crystal & symmetry & functional & calculated direct band gap [eV] \\
\hline
CoI3 & R-3 & evGW0@r2SCAN & 2.213 \\